Calculated properties

Calculations on a slab cut parallel to the (100) plane of In₅Nb₂ (around 10 Å in thickness) with DFT-PBEsol yield a density of states N(E) averaged over approximately EF ± 0.2 eV of 0.838 states/eV per atom.
With SOGGA, we obtain for the (110) surface of CaZnIn4 in Cmcm (13.0 Å film) (remark: doubtful) a density of states N(E) averaged over approximately EF ± 0.2 eV of 0.402 states/eV per atom.
Calculations on the (111) Rh₃Pu surface in Pm-3m (11.4 Å slab) with LDA (VWN) yield a density of states N(E) averaged over approximately EF ± 0.2 eV of 4.559 states/eV per atom.
Calculations on the (11-20) AlPd₆Ba₂Sb surface in R-3m (6.8 Å slab) with optB88-vdW (remark: doubtful: the cells may differ in a second way, such as a distortion that only some of them made, so their differences needn't come from the stated change) yield a density of states N(E) averaged over approximately EF ± 0.2 eV of 0.464 states/eV per atom.
Calculations on the (100) In₈Ag surface in I4/mmm (4.9 Å slab) with hybrid DFT (HSE06) (remark: doubtful) yield a density of states N(E) averaged over approximately EF ± 0.2 eV of 0.675 states/eV per atom.
Calculations on the (100) Zr₄N₃ surface in I4/mmm (4.5 Å slab) with DFT (r2SCAN) yield a density of states N(E) averaged over approximately EF ± 0.2 eV of 0.464 states/eV per atom.
Calculations on the (111) AlW surface in Fd-3m (10.8 Å slab) with DFT-PBEsol yield a density of states N(E) averaged over approximately EF ± 0.2 eV of 0.523 states/eV per atom.
Calculations on the (001) surface of Mo2VO6 in P42/mnm (16.6 Å film) with BEEF-vdW (remark: doubtful: the cell's symmetry or starting geometry may have kept it from a lower structure) yield a density of states N(E) averaged over approximately EF ± 0.2 eV of 0.512 states/eV per atom, a spin polarization near the Fermi level of 34.81 % and a maximum local spin moment of 1.405 Bohr magnetons.
With DFT-PBEsol, we obtain for the (010) AgLa₂F₈ surface in C2/m (5.6 Å slab) a density of states N(E) averaged over approximately EF ± 0.2 eV of 0.372 states/eV per atom.
Calculations on the (001) PtTa₈ surface in Fmmm (20.5 Å slab) with v2-sregTM yield a density of states N(E) averaged over approximately EF ± 0.2 eV of 0.972 states/eV per atom.
Calculations on the (11-20) Sn₂AsTe surface in R3m (8.2 Å slab) with r²SCAN+rVV10 yield a density of states N(E) averaged over approximately EF ± 0.2 eV of 0.174 states/eV per atom.
With TASK, we obtain for a (10-10) film of SnAs (about 10 Å thick) (remark: doubtful) a density of states N(E) averaged over approximately EF ± 0.2 eV of 0.338 states/eV per atom.
With DFT-PBEsol, we obtain for the (111) Al₂Ti₆C surface in Fm-3m (18.9 Å slab) a density of states N(E) averaged over approximately EF ± 0.2 eV of 1.351 states/eV per atom, a spin polarization near the Fermi level of -1.24 % and a maximum local spin moment of 0.318 Bohr magnetons.
With DFT (r2SCAN), we obtain for a slab cut parallel to the (10-10) plane of Sn₂Al₃PtCa₃ (~12 Å thick, indexed on the ordered crystal's axes, outermost Ca replaced by Sr) a density of states N(E) averaged over approximately EF ± 0.2 eV of 0.443 states/eV per atom.
Calculations on a slab cut parallel to the (010) plane of WSi₂C₃ (~14 Å thick, indexed on the ordered crystal's axes, outermost C replaced by Ge) with DFT (r2SCAN) yield a density of states N(E) averaged over approximately EF ± 0.2 eV of 0.292 states/eV per atom.
With HISS, we obtain for the (11-20) Cu₃Ni₂Pt surface in P-6m2 (5.2 Å slab) a density of states N(E) averaged over approximately EF ± 0.2 eV of 0.192 states/eV per atom, a spin polarization near the Fermi level of -2.52 % and a maximum local spin moment of 1.015 Bohr magnetons.
Calculations on the (010) CoAsS surface in Pmn2₁ (9.1 Å slab) with DFT-PBEsol yield a density of states N(E) averaged over approximately EF ± 0.2 eV of 0.312 states/eV per atom.
Calculations on a slab cut parallel to the (110) plane of Zn₄Ag₃Pt (around 8 angstroms thick, outermost silver swapped out for indium) with GAM yield a density of states N(E) averaged over approximately EF ± 0.2 eV of 0.358 states/eV per atom.
Calculations on the (001) Ti₄HfC₅ surface in I4/m (8.7 Å slab) with DFT (r2SCAN) yield a density of states N(E) averaged over approximately EF ± 0.2 eV of 0.174 states/eV per atom.
With DFT-PBEsol, we obtain for the (010) surface of Ba3Ga2Ge2 in Immm (7.5 Å film) a density of states N(E) averaged over approximately EF ± 0.2 eV of 0.716 states/eV per atom.
Calculations on the (100) Pd₂Y₃ surface in P4/mbm (3.8 Å slab) with DFT (r2SCAN) yield a density of states N(E) averaged over approximately EF ± 0.2 eV of 1.063 states/eV per atom.
Calculations on PtScY in P-62m with DFT-PBEsol yield a density of states N(E) averaged over approximately EF ± 0.2 eV of 1.054 states/eV per atom, a Voigt–Reuss–Hill shear modulus of 25.88 GPa, a Hill-averaged Young's modulus of 71.26 GPa, an elastic stiffness coefficient c11 of 133.1 GPa, an elastic stiffness coefficient c12 of 91.79 GPa and an elastic stiffness coefficient c13 of 69.85 GPa.
Calculations on the (11-20) hexagonal C40 TiSi₂ surface (8.6 Å slab) with DFT-PBEsol yield a density of states N(E) averaged over approximately EF ± 0.2 eV of 0.552 states/eV per atom.
With AM05, we obtain for the (100) Ta₂Zr₃C₅ surface in C2/m (9.3 Å slab) a density of states N(E) averaged over approximately EF ± 0.2 eV of 0.555 states/eV per atom.
Calculations on the (100) In₃Zr surface in I4/mmm (4.2 Å slab) with DFT (LDA) yield a density of states N(E) averaged over approximately EF ± 0.2 eV of 0.984 states/eV per atom.
With hybrid DFT (HSE06), we obtain for a slab cut parallel to the (110) plane of Al₄Ni₃Ru₂Ti (around 8 angstroms thick, outermost aluminum swapped out for platinum) a density of states N(E) averaged over approximately EF ± 0.2 eV of 0.488 states/eV per atom.
Calculations on the (10-10) GaCo₃Sc₂ surface in P6₃/mmc (4.3 Å slab) with hybrid DFT (HSE06) yield a density of states N(E) averaged over approximately EF ± 0.2 eV of 0.394 states/eV per atom, a spin polarization near the Fermi level of -18.40 % and a maximum local spin moment of 1.983 Bohr magnetons.
With DFT (r2SCAN), we obtain for a slab cut parallel to the (010) plane of Zn₅Co₆Hf (approximately 12 Å thick, {110} in cubic notation) (remark: doubtful: a missing or small moment may come from starting with too little spin, or none) a density of states N(E) averaged over approximately EF ± 0.2 eV of 0.873 states/eV per atom.
Calculations on the (101) Mo₃Ta surface in P4/nmm (9.2 Å slab) with DFT (r2SCAN) yield a density of states N(E) averaged over approximately EF ± 0.2 eV of 0.765 states/eV per atom.
With DFT (r2SCAN), we obtain for the (010) Ni₅Ir surface in Cm (7.6 Å slab) a density of states N(E) averaged over approximately EF ± 0.2 eV of 1.016 states/eV per atom, a spin polarization near the Fermi level of -60.37 % and a maximum local spin moment of 0.996 Bohr magnetons.
With r²SCAN+SOC, we obtain for the (11-20) surface of Ti4InBiN2 in P-6m2 (8.0 Å film) a density of states N(E) averaged over approximately EF ± 0.2 eV of 0.618 states/eV per atom.
Calculations on the (110) surface of ScPdCuSn in F-43m (4.5 Å film) with HSEsol yield a density of states N(E) averaged over approximately EF ± 0.2 eV of 0.351 states/eV per atom.